First-principles data

Co3Ni4Pd (P2/m, monoclinic) was studied in PET-OMat-S (machine-learned potential), where its frequency of the lowest Γ-point optical mode (negative values denote imaginary frequencies) equals 133.3 cm⁻¹.
MgTiN2 (I-42d, tetragonal) was studied in r2SCAN, where its frequency of the lowest Γ-point optical mode (negative values denote imaginary frequencies) equals 274.3 cm⁻¹.
VRu2MoN4 (P-3m1, trigonal) was studied in SevenNet-0 (machine-learned potential), where its frequency of the lowest Γ-point optical mode (negative values denote imaginary frequencies) equals -67.68 cm⁻¹.
Within PET-OMat-S (machine-learned potential), ordered Hg0.8Zn0.2Te (R-3m, rhombohedral) is found to have a frequency of the lowest Γ-point optical mode (negative values denote imaginary frequencies) of -59.22 cm⁻¹.
C28H30O2S2 (P-1, triclinic) (at 4 gigapascals) was studied in rVV10 (remark: doubtful: the cell isn't fully relaxed), where its frequency of the lowest Γ-point optical mode (negative values denote imaginary frequencies) equals 50.86 cm⁻¹.
CO2 (Pbcn, orthorhombic) was studied in optB86b-vdW, where its frequency of the lowest Γ-point optical mode (negative values denote imaginary frequencies) equals -33.14 cm⁻¹.
Within N12, NaAuSe (Cmme, orthorhombic) is found to have a frequency of the lowest Γ-point optical mode (negative values denote imaginary frequencies) of 47.00 cm⁻¹, an average high-frequency dielectric constant of 5.372 and a n_avg (long-wavelength limit, mean over directions) of 2.318.
ordered LaTiHf0.5Zr0.5Pt2 (C222, orthorhombic) was studied in SevenNet-0 (machine-learned potential) (remark: doubtful: it relaxed to a cell whose proportions differ from the given one's by over 8%), where its frequency of the lowest Γ-point optical mode (negative values denote imaginary frequencies) equals -31.17 cm⁻¹.